vdW-DF-C09 run on Mg2MnPN4 (Fmm2, #42) finished: largest spin moment on one atom = 3.458 μB
PET-OMat-S (machine-learned potential) run on Pt2NiAgCo8 (P2/m, #10), +2% strain applied along the [010] axis finished: volume = 12.4 Å³ per atom
DD-r²SCANH run on KTlZn2As2 (P-3m1, #164) finished: calculated smallest direct gap = 1.156 eV
DFT-r2SCAN run on Ti2Pt8Zn3InGa2 (I4/mmm, #139) finished: energy of formation = -0.69 eV per atom
DFT-r2SCAN run on RhBO3 (R-3c) finished: mean electron mass = 1.68 electron masses
PBEsol+DMFT run on CoNiRu6 (Cmmm), on the lattice of CoNiCu6 finished: largest lasting moment of a d shell in the paramagnet = 0.768 μB, largest instantaneous moment of a d shell = 1.598 μB, mass enhancement of the quasiparticles = 1.594
DFT-PBEsol run on Co7Ag (Fmm2, #42) finished: lattice constant a = 5.014 Å, lattice constant b = 8.120 Å, lattice constant c = 8.744 Å, density = 9.709 g/cm³, mean distance to the nearest neighbour = 2.445 Å
DFT-r2SCAN run on LiY2RuO6 (P21/c), on the lattice of LiLa2RuO6 finished: net moment = 0.30 μB per atom
PBE0 run on ordered Zn0.5Cd0.5S0.5Se0.25Te0.25 (C2, #5) finished: median energy of the optical transitions = 6.926 eV
SevenNet-l3i5 (machine-learned potential) run on Mo4WAl (C2/m, #12), biaxially strained by -1% in the (001) plane finished: volume = 15.7 Å³ per atom
DFT (LDA) run on Nb2Mn (I4/mmm, #139) finished: volume = 14.8 Å³ per atom
SevenNet-0 (machine-learned potential) run on Hg2Be5S7 (I-4m2, #119) finished: energy of formation = -0.73 eV per atom
DFT-HSE06 run on Sc3Ni2Cu (P-3m1), -1.6% biaxial strain in the (0001) plane finished: volume = 16.0 Å³ per atom
DFT-HSE06 run on Li6TaBiO8 (Fmm2, #42), -3% strain applied along the [010] axis finished: lattice constant a = 12.00 Å, lattice constant b = 11.78 Å, lattice constant c = 8.675 Å, density = 6.062 g/cm³, mean distance to the nearest neighbour = 1.971 Å, shortest distance from Bi to its first shell of neighbours = 1.996 Å
DFT-r2SCAN run on BaHfAs2 (P63/mmc, #194) finished: volume = 26.3 Å³ per atom
PET-OMAD-S (machine-learned potential) run on Mg2CdY3Cu3 (Amm2, #38), biaxially strained by -0.75% in the (001) plane finished: volume = 20.3 Å³ per atom
PET-OMat-S (machine-learned potential) run on RhCo3N (Pm-3m, #221) finished: longitudinal speed of sound in a polycrystal = 6.027 km/s, transverse speed of sound in a polycrystal = 3.284 km/s, elastic Debye temperature = 493.6 K
DFT-r2SCAN run on Al4AsP3S8Se8 (C2) finished: energy of formation = -0.56 eV per atom
PET-OMAD-S (machine-learned potential) run on BeHg3S4 (R3m, #160) (remark: without LO-TO splitting) finished: top optical phonon = 604 cm⁻¹
LAK run on Pu2C3-type yttrium sesquicarbide finished: density of states within about 0.4 eV of the Fermi level = 0.323 states/eV per atom
rVV10 run on C7H9NO2S (P1, #1) (remark: doubtful: the cell isn't fully relaxed) finished: mean electron mass = 1.87 electron masses
DFT-r2SCAN run on FeCoIn (I4mm) finished: net moment = 1.54 μB per atom
rev-vdW-DF2 run on TaW2S4Se2 (Cm, #8), shear strain of +2.25% between the [100] and [010] directions finished: density of states within about 0.2 eV of the Fermi level = 0.353 states/eV per atom, energy relative to the unstrained cell = 0.522 meV/atom, shear stress = 0.393 GPa
HSE06+D3 run on AgAuS (C2/c) finished: volume = 22.9 Å³ per atom